Crystal	Symmetry	Theory	Result
Na2HgTe2	Ibam	r2SCAN+rVV10	field gradient Vzz (Hg) 5.29 ×10²¹ V/m²; field gradient's asymmetry (Hg) 0.90
Rb2Hg2ThI6	C2/m	r2SCAN+rVV10	field gradient Vzz (Hg) 4.60 ×10²¹ V/m²; field gradient's asymmetry (Hg) 0.44
AuAs3	Pmm2	r2SCAN	field gradient Vzz (Au) 7.10 ×10²¹ V/m²; field gradient's asymmetry (Au) 0.04; quadrupole coupling size (Au) 93.9 MHz; highest NQR line (Au) 47.0 MHz
NiPtZn3	C2/c	r2SCAN	field gradient Vzz (Pt) 11.7 ×10²¹ V/m²; field gradient's asymmetry (Pt) 0.55
Fr3AuSe2	R-3c	r2SCAN+rVV10	field gradient Vzz (Au) -53.4 ×10²¹ V/m²; field gradient's asymmetry (Au) 0.00; quadrupole coupling size (Au) 706 MHz; highest NQR line (Au) 353 MHz
TaVIrPt	Pmmm	r2SCAN	field gradient Vzz (Ta) 4.86 ×10²¹ V/m²; field gradient's asymmetry (Ta) 0.76; quadrupole coupling size (Ta) 373 MHz; field gradient's asymmetry (V) 0.41
HfMnPt6	P4/mmm	r2SCAN	field gradient Vzz (Hf) -2.03 ×10²¹ V/m²; quadrupole coupling size (Hf) 165 MHz; highest NQR line (Hf) 35.4 MHz
Ba6RhAg	R-3	r2SCAN	field gradient Vzz (Ag) 0.39 ×10²¹ V/m²; field gradient's asymmetry (Ag) 0.00
RbHgSb	P6_3/mmc	r2SCAN+rVV10	field gradient Vzz (Hg) 45.6 ×10²¹ V/m²; field gradient's asymmetry (Hg) 0.00
La3Ir2Ga2	Pbcm	r2SCAN	field gradient Vzz (Ir) 39.7 ×10²¹ V/m²; field gradient's asymmetry (Ir) 0.26; quadrupole coupling size (Ir) 784 MHz; highest NQR line (Ir) 396 MHz
SrScHfPt2	I-4m2	r2SCAN	field gradient Vzz (Hf) 18.1 ×10²¹ V/m²; quadrupole coupling size (Hf) 1475 MHz; highest NQR line (Hf) 316 MHz
Zr2PdAu	P4/mmm	r2SCAN	field gradient Vzz (Au) -17.5 ×10²¹ V/m²; field gradient's asymmetry (Au) 0.00; quadrupole coupling size (Au) 232 MHz; highest NQR line (Au) 116 MHz
La6Pt2In	C2/m	r2SCAN	field gradient Vzz (Pt) 36.5 ×10²¹ V/m²; field gradient's asymmetry (Pt) 0.50
LuOs2Al10	Cmcm	r2SCAN	field gradient Vzz (Os) -4.97 ×10²¹ V/m²; field gradient's asymmetry (Os) 0.70
Ba2Pt2Zn	Immm	r2SCAN	field gradient Vzz (Pt) 30.2 ×10²¹ V/m²; field gradient's asymmetry (Pt) 0.78
Co2Pt	C2/m	r2SCAN	field gradient Vzz (Pt) -6.51 ×10²¹ V/m²; field gradient's asymmetry (Pt) 0.45
Cs2HgMoCl6	R-3m	r2SCAN+U+rVV10	field gradient Vzz (Hg) -5.50 ×10²¹ V/m²; field gradient's asymmetry (Hg) 0.00; quadrupole coupling size (Hg) 51.5 MHz; highest NQR line (Hg) 25.7 MHz
NaAgOsCl6	P-31c	r2SCAN	field gradient Vzz (Os) 35.8 ×10²¹ V/m²; field gradient's asymmetry (Os) 0.12; quadrupole coupling size (Os) 745 MHz; highest NQR line (Os) 373 MHz; field gradient's asymmetry (Cl) 0.24
ScPtAl2	Cmcm	r2SCAN	field gradient Vzz (Pt) 12.1 ×10²¹ V/m²; field gradient's asymmetry (Pt) 0.08
Y2NbPt3Ge4	P-4m2	r2SCAN	field gradient Vzz (Nb) -0.48 ×10²¹ V/m²; quadrupole coupling size (Nb) 3.74 MHz; highest NQR line (Nb) 0.624 MHz
SrPdAu	C2/m	r2SCAN	field gradient Vzz (Au) 13.8 ×10²¹ V/m²; field gradient's asymmetry (Au) 0.06; quadrupole coupling size (Au) 183 MHz; highest NQR line (Au) 91.4 MHz
ScRhIrSn	I-4m2	r2SCAN	field gradient Vzz (Ir) 8.03 ×10²¹ V/m²; field gradient's asymmetry (Ir) 0.00; quadrupole coupling size (Ir) 158 MHz; highest NQR line (Ir) 79.2 MHz
SrMg4Pt	Pmma	r2SCAN	field gradient Vzz (Pt) -8.18 ×10²¹ V/m²; field gradient's asymmetry (Pt) 0.35
Ba3PtBi3	C2/m	r2SCAN+rVV10	field gradient Vzz (Pt) 8.40 ×10²¹ V/m²; field gradient's asymmetry (Pt) 0.97